Simulation summary

At the optB86b-vdW level, TiV3Ru8Ni4 (I4/mmm) shows a density of states within about 0.4 eV of the Fermi level of 0.877 states/eV per atom.

According to r²SCAN, Hf2Cr3Ir (P6_3/mmc) has a density of states within about 0.4 eV of the Fermi level of 0.879 states/eV per atom.

According to PBEsol, a Pb atom occupying an Ag lattice site in Pd5AgSi (P4/mmm) (1/4 substitution) has a density of states within about 0.4 eV of the Fermi level of 0.499 states/eV per atom.

At the BEEF-vdW level, a Hf atom occupying a Zr lattice site in Zr2V3Ru (P6_3/mmc) (1/12 substitution) shows a density of states within about 0.4 eV of the Fermi level of 1.067 states/eV per atom.

At the BEEF-vdW level, Nb5Cu4Si4 (I4/m) shows a density of states within about 0.4 eV of the Fermi level of 0.342 states/eV per atom.

According to r²SCAN, La3SnO (R-3m) has a density of states within about 0.4 eV of the Fermi level of 0.892 states/eV per atom.

According to OFR2, a Nb atom occupying a Zr lattice site in ZrMoSi4C6 (Pmm2) (1/4 substitution) has a density of states within about 0.4 eV of the Fermi level of 0.227 states/eV per atom.

At the HSE06 level, a Ti atom occupying a Ta lattice site (site 2 of 4) in Ta7Mo (P2/m) (1/28 substitution) shows a density of states within about 0.4 eV of the Fermi level of 0.915 states/eV per atom.

According to HSE06, Fe5CoPd2Ni2 (P4/mmm) has a density of states within about 0.4 eV of the Fermi level of 0.405 states/eV per atom, a spin polarisation near the Fermi level of -51.46 % and a largest spin moment on one atom of 3.355 μB.

According to HSE12s, Mg substituting for Zn (site 1 of 4) in IrCoZn6 (Pmm2) (1 in 24) (remark: doubtful: the cells may be in different spin or electronic states, so their differences needn't come from the stated change) has a density of states within about 0.4 eV of the Fermi level of 0.310 states/eV per atom.

At the HSE06 level, Pt5Ni3Si8 (Pm) shows a density of states within about 0.4 eV of the Fermi level of 0.197 states/eV per atom.

At the r²SCAN+SOC level, Ca2MgAg3 (P-3m1) shows a density of states within about 0.4 eV of the Fermi level of 0.498 states/eV per atom.

According to HSE06, a neutral O interstitial in PtNi6Sn (P-6m2) (24-atom cell) (remark: doubtful: the cells may be in different spin or electronic states, so their differences needn't come from the stated change) has a density of states within about 0.4 eV of the Fermi level of 0.294 states/eV per atom, a spin polarisation near the Fermi level of -12.38 %, a net spin moment of the cell of 12.84 μB and a largest spin moment on one atom of 0.879 μB.

At the PBEsol level, a Cl atom occupying a C lattice site (next to 6 Ti) in Ti3TaGa2C2 (P3m1) (1/8 substitution) shows a density of states within about 0.4 eV of the Fermi level of 0.383 states/eV per atom.

According to mBEEF, a Pt atom occupying an Ag lattice site (12-fold site) in Ag3Cu4 (I4/mmm) (1/15 substitution) has a density of states within about 0.4 eV of the Fermi level of 0.277 states/eV per atom.

At the r²SCAN-L level, an Au atom occupying a Pd lattice site in Ta3Pd2 (I4/mmm) (with 5.56% gold) shows a density of states within about 0.4 eV of the Fermi level of 0.717 states/eV per atom.

At the v2-sregTM level, a neutral Bi vacancy in BaPd4Bi2 (P42/mnm) (28-atom cell) shows a density of states within about 0.4 eV of the Fermi level of 0.572 states/eV per atom.

At the r²SCAN level, a neutral Fe vacancy in RuFeIr4 (Pmmm) (36-atom supercell) shows a density of states within about 0.4 eV of the Fermi level of 0.963 states/eV per atom, a spin polarisation near the Fermi level of -2.62 %, a net spin moment of the cell of 13.93 μB and a largest spin moment on one atom of 3.132 μB.

At the LDA level, Te substituting for Se (2-fold site) in a sheet of WSnS2Se2 (25% Te) shows a density of states within about 0.4 eV of the Fermi level of 0.428 states/eV per atom.

According to HSE06, a neutral Mg vacancy in MgIr3 (I4/mmm) (32-atom cell) has a density of states within about 0.4 eV of the Fermi level of 0.547 states/eV per atom.

According to AM05, Sn3Si2 (Imma) has a density of states within about 0.4 eV of the Fermi level of 0.121 states/eV per atom.

According to rVV10, a Br atom occupying a S lattice site (site 3 of 6) in Sn2S3Te (P3m1) (1/18 substitution) has a density of states within about 0.4 eV of the Fermi level of 0.400 states/eV per atom.

According to r²SCAN, a neutral Fe-on-V antisite (site 1 of 2) in V2FeGa (Ama2) (32-atom cell) has a density of states within about 0.4 eV of the Fermi level of 0.725 states/eV per atom.

According to optB88-vdW, a Bi atom occupying a Sn lattice site (5-fold site) in SrRh2Sn2 (Cmme) (1/12 substitution) has a density of states within about 0.4 eV of the Fermi level of 0.630 states/eV per atom.